NbTaO5 (Pmn21, orthorhombic), +3% equibiaxial strain in (001), other strain components zero
functional: DFT (PBEsol)
mean electron effective mass: 0.66 m_e

Pb3GeSSe2Te, sheet, +1.5% uniaxial strain along a shortest lattice vector, other dimensions held
functional: DFT (PBEsol)
mean electron effective mass: 0.15 m_e

ZrHfO4 (I41/a, tetragonal), uniaxial [001] strain of +1.5%, laterally clamped
functional: DFT (r2SCAN)
mean electron effective mass: 0.94 m_e

NaSbTe2 (R-3m, rhombohedral), +2.4% [0001] uniaxial strain
functional: GLLB-SC
mean electron effective mass: 0.17 m_e